Simulation summary

* BaAu2GaAl [I-4m2], (100) surface, 6.7 Å film: r2SCAN+D3(BJ)-ATM+SOC (remark: doubtful) work function 3.28 eV